First-principles data

* amorphous HfO2 slab terminated by 6.7 F per nm², reaction F* + HfCl4 → Cl* + HfFCl3, in-plane cell area 1.19 nm², pressure of the gas 10 Pa: transition-state theory on ωB97M-V//r²SCAN+rVV10 (remark: r2SCAN+rVV10 missed its lab check on sticking probabilities; includes a rearrangement of the surface; one patch of a glass that a learned potential made; the saddle may be that of another motion; the slab has a lower form) Arrhenius activation energy of the reaction from the adsorbed state (250 °C) 0.92 eV, log10 of the rate constant of the reaction from the adsorbed state in s⁻¹ (250 °C) 3.9, log10 of the forward rate per site in s⁻¹, ignoring the reverse reaction (250 °C) 3.7